Computed values

With HSE06, we obtain for BaAsH (R3m) (on the lattice of BaPH) a calculated bandgap of 1.2 eV. Calculations on La$_{2}$BiSb (P4/mmm) with PET-OMat-S (machine-learned potential) yield an average volume per atom of 36 Å3/atom.